Calculated properties

r2SCAN gives the dilute limit of Cu doping in C2 Hf1 W1 (P63/mmc) a Cu solution enthalpy of 3.27 eV, an enthalpy of dissolution per Cu atom at saturation of 3.27 eV, a ΔV_rel(Cu) of 9.6 Å3 and a heat of solution at saturation minus that from the element of 0.00 eV. r2SCAN predicts that the dilute limit of Cu doping in Hf7 Mo9 Si8 (Pm) has a Cu solution enthalpy of 0.48 eV, an enthalpy of dissolution per Cu atom at saturation of 0.48 eV, a ΔV_rel(Cu) of -3.2 Å3 and a heat of solution at saturation minus that from the element of 0.00 eV. r2SCAN gives a dilute Cu solute in TaW3 (Fm-3m) a Cu solution enthalpy of 1.69 eV, an enthalpy of dissolution per Cu atom at saturation of 1.69 eV, a ΔV_rel(Cu) of -2.4 Å3 and a heat of solution at saturation minus that from the element of 0.00 eV. r2SCAN gives the dilute limit of Cu doping in C5 N4 Ta4 Zr5 (I4/mmm) a Cu solution enthalpy of 1.66 eV, an enthalpy of dissolution per Cu atom at saturation of 1.66 eV, a ΔV_rel(Cu) of 1.1 Å3 and a heat of solution at saturation minus that from the element of 0.00 eV. r2SCAN gives the dilute limit of Cu doping in C1 Hf1 Mg2 N4 Ti2 (R3m) a Cu solution enthalpy of 3.15 eV, an enthalpy of dissolution per Cu atom at saturation of 3.26 eV, a ΔV_rel(Cu) of 9.3 Å3 and a heat of solution at saturation minus that from the element of 0.11 eV. r2SCAN predicts that the dilute limit of Cu doping in alpha-Ta2C (P-3m1) has a Cu solution enthalpy of 2.76 eV, an enthalpy of dissolution per Cu atom at saturation of 2.76 eV, a ΔV_rel(Cu) of -2.6 Å3 and a heat of solution at saturation minus that from the element of 0.00 eV. r2SCAN predicts that a dilute Cu solute in Ti2VC3 (C2/m) has a Cu solution enthalpy of 2.91 eV, an enthalpy of dissolution per Cu atom at saturation of 2.91 eV, a ΔV_rel(Cu) of 9.3 Å3 and a heat of solution at saturation minus that from the element of 0.00 eV. r2SCAN predicts that a dilute Cu solute in CrFeCo3RhSi2 (Pmm2) has a Cu solution enthalpy of 0.62 eV, an enthalpy of dissolution per Cu atom at saturation of 0.62 eV, a ΔV_rel(Cu) of -2.9 Å3 and a heat of solution at saturation minus that from the element of 0.00 eV.